DFT results

Crystal & Space group & System & Method & Remark & Mean Fermi velocity [10⁵ m/s] \\
\hline
NiAs-type ScTe & P63/mmc & -1.5% biaxial strain in the (10-10) plane & LDA & doubtful & 3.097 \\